First-principles data

| Compound | Space group | System | Theory | Bond length d of the most stretched B–B pair at a tensile strain of 0% [Å] | Bond length d of the most stretched B–B pair at a tensile strain of 1% [Å] | Bond length d of the most stretched B–B pair at a tensile strain of 2.5% [Å] | Bond length d of the most stretched B–B pair at a tensile strain of 5% [Å] | Bond length d of the most stretched B–B pair at a tensile strain of 7.5% [Å] | Bond length d of the most stretched B–B pair at a tensile strain of 10% [Å] |
|---|---|---|---|---|---|---|---|---|---|
| TiB2 | P6/mmm | AlB2-type structure, in tension along [10-10], other stresses relaxed | r2SCAN meta-GGA | 1.746 | 1.762 | 1.786 | 1.830 | 1.890 | 1.955 |